{"formula": "Cr3S4", "sg": "R-3", "xc": "DFT-PBEsol", "remark": "doubtful: the average over energy may be far from the value at the Fermi level itself, and can even change the other way", "N(E) within ~0.4 eV of EF [states/eV per atom]": 0.627}
{"formula": "B4Co3Ir3Sc2", "sg": "P6/mmm", "xc": "mBEEF", "N(E) within ~0.4 eV of EF [states/eV per atom]": 0.376, "spin polarization ratio near the Fermi energy [%]": 25.42, "largest single-site spin moment (m_max) [μB]": 0.683}
{"formula": "Cu2Sn2Te3", "sg": "P2_1/c", "case": "under 4 GPa", "xc": "HSE12", "N(E) within ~0.4 eV of EF [states/eV per atom]": 0.188}
{"formula": "MnFe8Ni3", "sg": "Pmmm", "case": "at 5 GPa", "xc": "hybrid DFT (HSE06)", "N(E) within ~0.4 eV of EF [states/eV per atom]": 0.274, "spin polarization ratio near the Fermi energy [%]": -13.19, "largest single-site spin moment (m_max) [μB]": 3.884}